Simulation summary

Formula  Case  Functional  Remark  Result
β-Si₃N₄(0001) surface with 6.0 NH₂ and 6.0 NH groups per nm²  N atom (in a molecule with no bond to the surface; bonded to N and C) of intact adsorbed benzotriazole, coverage 0.67 per nm²  HSE06 ΔSCF on r²SCAN+rVV10 geometries  not checked against measurements; less sure, as electrons probably drifted into a level that the hole pulls down  core-level N 1s binding-energy shift (relative to N bonded to N and C in gaseous benzotriazole) -1.68 eV
clean (1̄11)-oriented monoclinic HfO₂ surface  N atom (bonded to 2 C and Zr, and to Hf of the surface; one of 2 alike) of intact adsorbed Zr(NMe2)4, coverage 0.76 per nm²  r²SCAN ΔSCF on r²SCAN+rVV10 geometries  not checked against measurements  N 1s XPS chemical shift referenced to nitrogen bonded to 2 C and Zr in gaseous tetrakis(dimethylamido)zirconium(IV) -0.03 eV; ΔE_initial(N 1s) relative to N bonded to 2 C and Zr in Zr(NMe₂)₄(g) 0.92 eV; final-state component of the N 1s XPS shift relative to N with 2 C and Zr neighbors in gaseous tetrakis(dimethylamido)zirconium -0.95 eV
amorphous SiO₂ bearing 4.1 silicon-bound CH₃ groups per square nanometer  N atom (in a molecule with no bond to the surface; bonded to 2 C and Zr; one of 3 alike) of intact adsorbed ZrCp(NMe2)3, coverage 0.69 per nm²  PBEsol ΔSCF on r²SCAN+rVV10 geometries  not checked against measurements; one small patch, and a learned potential made the glass  N 1s core-level binding-energy shift relative to N bonded to 2 C and Zr in gaseous ZrCp(NMe2)3, averaged over 3 such atoms -0.79 eV